DFT results

| formula | space group | system | functional | result | measured |
|---|---|---|---|---|---|
| trigonal Hf1 Se2 | P-3m1 | under 2 GPa pressure | PBE+D3(BJ) | unit-cell parameter a 3.675 angstrom; lattice parameter c 5.901 angstrom; D_calc 8.094 g/cm^3; mean distance to the closest neighbouring atom 2.655 angstrom; shortest Hf–X distance (X any atom) 2.655 angstrom | Hf1 Se2 (P-3m1) at ambient pressure: density = 7.46 g/cm³; Hf1 Se2 (hexagonal, P-3m1) at ambient pressure: a = 3.75 Å |
| CsCl-type LaZn | - | (111) in-plane biaxial strain of -3% | GGA-PBEsol | density of states N(E) averaged over approximately E_F ± 0.2 eV 0.986 states/eV per atom; Fermi velocity averaged over the Fermi surface 4.545 10⁵ m/s; strain energy E_s 18.18 meV atom⁻¹; mean biaxial stress (tension positive) -3.826 GPa | - |
| monoclinic Ge3 N8 Si1 Sn2 | C2 | (001) in-plane biaxial strain of +2.4% | MACE-MPA-0+D3(BJ) (machine-learned potential) | cell volume per atom 13 Å³ per atom | - |
| tetragonal Ca1 F4 Sr1 | P4/nmm | - | PET-MAD-S 1.6 (machine-learned potential) | E_f -4.3 eV atom⁻¹ | - |